First-principles data

## α-cristobalite SiO₂(101) with 4.9 single Si-OH groups per nm², reaction O-Mo(NtBu)2(NMe2)* + H2O → O-Mo(NtBu)(NHtBu)(NMe2)(OH)* (addition across a double bond; following O-H* + Mo(NtBu)2(NMe2)2 → O-Mo(NtBu)2(NMe2)* + HNMe2; the grafted Mo is bonded to one O of the surface), in-plane supercell area 1.63 nm²
r2SCAN+rVV10 results
remark: not checked against measurements
adsorption energy before reaction (negative if bound): -0.24 eV
reaction energy (from the separated reactants to the product): -0.09 eV
reaction energy (from the separated reactants to the product, at the best site found): -0.43 eV

## otherwise H-terminated Si(001)-(2×1) with rebonded SB steps, reaction AsH3(g) → AsH2* + H* (dissociative adsorption) at the two atoms of the upper terrace's last dimer (bare Si and bare Si), in-plane supercell area 4.73 nm²
HSE06-D3(BJ)//r2SCAN+rVV10 with a CCSD(T) cluster correction results
remark: not checked against measurements
adsorption energy before reaction (negative if bound): -0.56 eV
reaction energy (from the separated reactants to the product): -2.44 eV